First-principles data

Calculations on a Ca-for-Ga substitution in wurtzite gallium mononitride (charge 0, spin 1/2, about Cs symmetry, nucleus: Ga with 4 N at 1.92 to 1.98 Å, 1.98 Å from the atom with the most spin) with DD-PBE0 on HSE06 geometries (remark: the isotropic part lacks core polarization) yield a ⁶⁹Ga isotropic hyperfine coupling of -81.1 MHz and a b(⁶⁹Ga) (axial hf term, A∥ = a + 2b) of -1.94 MHz. Calculations on a Pb-for-Ga substitution in beta-gallium sesquioxide (C2/m) (charge 0, spin 1/2, on the Ga site with 6 O at a mean 2.00 Å, about Cs symmetry, nucleus: Ga with 6 O at 1.92 to 2.08 Å, 6.13 Å from the atom with the most spin, mean of 2 alike) with DD-PBE0 on HSE06 geometries (remark: this charge is never the stable one; the isotropic part lacks core polarization) yield a ⁶⁹Ga isotropic hyperfine coupling of 10.5 MHz and a b(⁶⁹Ga) (axial hf term, A∥ = a + 2b) of 0.19 MHz.